DFT results

Task: estimate the harmonic transition-state theory on r2SCAN+rVV10//rev-vdW-DF2 result for the reaction Ru(hfac)2(CO)2* → Ru(hfac)2(CO)* + CO* on Ru(0001) precovered with 5.0 O per nm² (1.59 nm² cell, hfac: hexafluoroacetylacetonate) (remark: the same calculation in rev-vdW-DF2 missed its lab check on clean surfaces' barriers; any barrier to entering the layer is left out; may be too fast, as any rise to the separated fragments isn't counted).
Answer: log10(reaction probability per collision from the gas) at 300 °C, site blocking by the layer ignored 0.0

Task: estimate the harmonic transition-state theory on r2SCAN+rVV10//rev-vdW-DF2 result for the reaction WOF4* → WOF3* + F* on Si-terminated tetragonal WSi2(112) precovered with 14.5 Si per nm² (1.24 nm² cell) (remark: the same calculation in rev-vdW-DF2 missed its lab check on clean surfaces' barriers; the search may have missed a lower arrangement of the layer; may be too fast, as any rise to the separated fragments isn't counted).
Answer: reactive sticking coefficient at 300 °C (log10) -0.4

Q: What does harmonic transition-state theory on RPBE//rev-vdW-DF2 give for Ir(acac)3(ads) → Ir(CH$_{3}$C(O)CC(CH$_{3}$)O)(acac)2(ads) + H(ads) on CH$_{3}$-precovered Ir(211) (5.5 CH$_{3}$/nm²) (1.82 nm² cell, acac: acetylacetonate) (remark: any barrier to entering the layer is left out; may be too fast, as any rise to the separated fragments isn't counted)?
A: The log10(reaction probability per collision from the gas) at 300 °C, site blocking by the layer ignored is -43.0.

Task: estimate the harmonic transition-state theory on rev-vdW-DF2 result for the reaction (CH3)3CNH2* → (CH3)3CNH* + H* on Mo(110) precovered with 10.7 O per nm² (1.12 nm² cell) (remark: this method missed its lab check on clean surfaces' barriers; the layer has a lower arrangement that the search missed; the barrier may be too high, as the path starts above the reactants' lowest state; the layer rearranges into a higher form than its reference, and a lower one may exist; any barrier to entering the layer is left out; may be too fast, as any rise to the separated fragments isn't counted).
Answer: log10(reaction probability per collision from the gas) at 300 °C, site blocking by the layer ignored -3.2

Task: estimate the harmonic transition-state theory on rev-vdW-DF2 result for the reaction Rh(EtCp)(chd)* → Rh(EtCp)* + chd* on Rh(111) precovered with 7.6 O per nm² (1.57 nm² cell, chd: 1,3-cyclohexadiene) (remark: this method missed its lab check on clean surfaces' barriers; the layer has a lower arrangement that the search missed; counts from the reactant's rearranged layer; the top may be too high, as its layer is in a higher form than the reactant's; the search may have missed a lower arrangement of the layer; any barrier to entering the layer is left out; DFT didn't follow the whole path; may be too fast, as any rise to the separated fragments isn't counted).
Answer: log10(reaction probability per collision from the gas) at 300 °C, site blocking by the layer ignored -3.0

Task: estimate the harmonic transition-state theory on RPBE//rev-vdW-DF2 result for the reaction AlH(CH3)2* → AlH(CH3)* + CH3* on Al/Ni-terminated NiAl(110) precovered with 22.4 Ni per nm² (0.94 nm² cell) (remark: the surface itself rearranges).
Answer: reactive sticking coefficient at 300 °C (log10) 0.0

Q: What does harmonic transition-state theory on rev-vdW-DF2 give for the fragmentation of adsorbed SiH$_{2}$I$_{2}$ into adsorbed SiHI$_{2}$ and one hydrogen adatom on the Si-terminated (111) face of C54 TiSi$_{2}$ precovered with bromine at an areal density of 8.8 atoms/nm² (1.36 nm² surface supercell) (remark: this method missed its lab check on clean surfaces' barriers; the layer has a lower arrangement that the search missed; the barrier may be too high, as the path starts above the reactants' lowest state; the surface itself rearranges; counts from the reactant's rearranged layer; the top may be too high, as its layer is in a higher form than the reactant's; the search may have missed a lower arrangement of the layer; may include a further rebuilding of the surface; the layer is metastable)?
A: The log10(reaction probability per collision from the gas) at 300 °C, site blocking by the layer ignored is -18.3.

Task: estimate the harmonic transition-state theory on optB88-vdW//rev-vdW-DF2 result for Al(C$_{2}$H$_{5}$)$_{3}$(ads) → Al(C$_{2}$H$_{5}$)$_{2}$(ads) + C$_{2}$H$_{5}$(ads) on RuAl(100) (Al termination, Cl precoverage 5.6 nm⁻²) (1.07 nm² surface supercell) (remark: the same calculation in rev-vdW-DF2 missed its lab check on clean surfaces' barriers; the search may have missed a lower arrangement of the layer; any barrier to entering the layer is left out; may be too fast, as any rise to the separated fragments isn't counted).
Answer: log10(reaction probability per collision from the gas) at 300 °C, site blocking by the layer ignored 0.0

Task: estimate the harmonic transition-state theory on optB88-vdW//rev-vdW-DF2 result for SiH$_{3}$Cl(ads) → SiH$_{3}$(ads) + Cl(ads) over F-precovered (12.3 per nm²) Ru/Si-terminated RuSi(110) of the CsCl type (0.97 nm² surface supercell) (remark: the same calculation in rev-vdW-DF2 missed its lab check on clean surfaces' barriers; the layer has a lower arrangement that the search missed; the barrier may be far too high, as the path may not begin at the reactant's lowest pose; the surface itself rearranges; counts from the reactant's rearranged layer; the top may be too high, as its layer is in a higher form than the reactant's; may include a further rebuilding of the surface; only an estimate, as no saddle converged).
Answer: log10(reaction probability per collision from the gas) at 300 °C, site blocking by the layer ignored -14.1

Q: What does harmonic transition-state theory on RPBE//rev-vdW-DF2 give for the reaction Ni(CH2CHCH2)(Cp)* → Ni(CH2CHCH)(Cp)* + H* on Ni/Si-terminated NiSi(111) precovered with 5.2 Cl per nm² (1.16 nm² cell) (remark: the layer rearranges into a higher form than its reference, and a lower one may exist; the search may have missed a lower arrangement of the layer; the barrier may be too low, as DFT didn't follow the whole path; any barrier to entering the layer is left out; may be too fast, as any rise to the separated fragments isn't counted)?
A: The log10(reaction probability per collision from the gas) at 300 °C, site blocking by the layer ignored is -19.9.

Q: What does harmonic transition-state theory on RPBE//rev-vdW-DF2 give for the reaction SiH3N(CH3)2* → N(CH3)2* + SiH3* on Si-terminated NiSi2(111) precovered with 3.5 N(CH3)2 per nm² (1.15 nm² surface supercell) (remark: the layer rearranges into a higher form than its reference, and a lower one may exist; may be too fast, as any rise to the separated fragments isn't counted)?
A: The log10(reaction probability per collision from the gas) at 300 °C, site blocking by the layer ignored is -34.4.